DFT results

Q: What does DFT-r2SCAN give for a (11-20) slab of Ti2SnN [P6_3/mmc] (4.7 Å slab)?
A: The mean distance to the nearest neighbour is 2.202 Å, the distance between the film's outermost nuclei is 3.193 Å and the shortest distance between two atoms is 1.949 Å.

Task: estimate the r2SCAN+D3(BJ) result for Zn at the As position (site 1 of 4) in anorpiment (As2S3) (1 of 16 replaced).
Answer: lattice constant a 5.885 Å, lattice constant b 8.637 Å, lattice constant c 10.18 Å, mean distance from the doped site to its 3 nearest neighbours 2.240 Å and change in volume per atom -0.740 %

Q: What does DFT-HSE06 give for a neutral missing In atom (next to 1 P and 3 Sb) in In2PSb [Ima2] (supercell of 32 atoms) (remark: doubtful)?
A: The calculated gap between filled and empty levels is 0.000 eV.

Q: What does DFT-PBEsol give for a (100) slab of Pt5Zn2Al [Pbam] (10.8 Å slab)?
A: The surface energy is 2.08 J/m2.

Q: What does PET-OMAD-S (machine-learned potential) give for CdHgTe2 [Pnma]?
A: The volume is 40.4 Å³/atom.

Task: estimate the DFT-HSE06 result for Ti4CuTe8 [F-43m].
Answer: calculated band gap 0.00 eV

Q: What does BEEF-vdW give for a (10-10) slab of Mg4Rh2PtAu [R-3m] (3.8 Å slab)?
A: The work function is 3.94 eV.

Q: What does EV93 give for a neutral missing Zn atom in MgZnSeTe [R3m] (supercell of 28 atoms) (remark: doubtful)?
A: The net spin moment of the cell is 0.240 μB and the largest spin moment on one atom is 0.047 μB.

Task: estimate the DFT-PBEsol result for Al substituting for C in Y2CN2O2 [P63/mmc] (1 in 6) (remark: doubtful).
Answer: net spin moment of the cell 0.382 μB and largest spin moment on one atom 0.061 μB

Task: estimate the EAM (force field) result for Fe4PdPtNi10 [P2/m].
Answer: shear modulus (Hill average) 61.51 GPa, Young's modulus (Hill average) 163.8 GPa, highest zone-centre vibration of the computed cell 297.0 cm⁻¹, energy of mixing from Fe2PdNi5 and Fe2PtNi5 in the Pbam structure 0.640 meV/atom, Poisson's ratio (Hill average) 0.332 and longitudinal speed of sound in a polycrystal 4.928 km/s

Task: estimate the DFT-r2SCAN result for Pt substituting for Ir (5-fold site) in LaIr2SnGe [Cmme] (1 in 12).
Answer: lattice constant a 6.271 Å, lattice constant b 6.255 Å, lattice constant c 10.45 Å, mean distance from the doped site to its 5 nearest neighbours 2.568 Å and change in volume per atom 0.262 %

Q: What does DFT-PBEsol give for neutral H at an interstitial site in Pd3Al [P4/mbm] (supercell of 32 atoms)?
A: The largest shift of a host atom is 0.177 Å.

Task: estimate the DFT-r2SCAN result for Si substituting for Al in Y3RhIn2Al3 [P31m] (1 in 9).
Answer: substitution energy 0.24 eV

Task: estimate the DFT-PBEsol result for Au at the Ag position in K3Ag2F7 [Ccce] (1 of 4 replaced) (remark: doubtful).
Answer: substitution energy 0.96 eV

Task: estimate the DFT-HSE06 result for Sn at the Hf position (site 2 of 2) in Hf3Ti2N5 [I4/mmm] (1 of 15 replaced) (remark: doubtful: it includes the strain energy of another functional's geometry).
Answer: substitution energy 6.64 eV

Q: What does DFT-r2SCAN give for MgGeNb2O8 [Cm]?
A: The calculated widest gap near the Fermi level is 3.634 eV and the calculated gap between filled and empty levels is 3.634 eV.